- HfMoAl [Amm2, No. 38]: r2SCAN volume 17.5 Å^3/atom